According to r2SCAN+rVV10, Ti9GeAs8 (P-6m2, #187) has a crystal density of 5.81 g/cc, a formation energy with respect to competing phases of 24 meV/atom, an E_coh of 5.06 eV per atom and a DOS at the Fermi level of 0.72 per eV per atom. According to r2SCAN, Fe2RhPd (P4mm, #99) has a crystal density of 9.89 g/cc, a formation energy with respect to competing phases of 100 meV/atom, an E_coh of 4.81 eV per atom and a DOS at the Fermi level of 0.33 per eV per atom.